Calculated properties

Compound & Space group & Theory & Remark & ΔE$_f$ [eV atom⁻¹] \\
\hline
Zr4CoPt & P4/mcc & PET-OMat-S (machine-learned potential) & - & -0.53 \\
lithium rhodium sulfide (LiRhS$_2$) & P$\bar{3}$m1 & DFT (LDA) & doubtful: it includes the strain energy of another functional's geometry & -0.97 \\
strontium silver gallium germanide (SrAg$_2$GaGe) & I4mm & DFT-PBEsol & - & -0.37 \\
AgGaTeSe & I2$_1$2$_1$2$_1$ & AM05 & - & -0.28 \\
ScZr$_4$Ru$_5$ intermetallic & P4/mmm & PET-MAD-S 1.6 (machine-learned potential) & - & -0.73 \\
SnAsSe3 & R3m & HSE06+D3(BJ) & doubtful: it includes the strain energy of another functional's geometry & -0.21 \\
ruthenium zinc silicide (RuZn$_2$Si) & P6$_3$/mmc & PET-OMat-S (machine-learned potential) & - & -0.25 \\
ordered LaIn$_{0.5}$Ga$_{0.5}$ & Fm$\bar{3}$m & r²SCAN+D3(BJ)-ATM & - & -0.61 \\
Ti3CuAl2 & P2/m & r²SCAN+D3(BJ)-ATM & - & -0.32 \\
copper aluminum germanide (CuAlGe) & F$\bar{4}$3m & DFT-r2SCAN & - & -0.07 \\
AgCd$_2$BSe$_4$ & I$\bar{4}$ & PET-MAD-S 1.6 (machine-learned potential) & - & -0.43 \\
strontium calcium palladium phosphide (Sr$_3$CaPd$_4$P$_4$) & Pmm2 & WC & doubtful: it includes the strain energy of another functional's geometry & -1.08 \\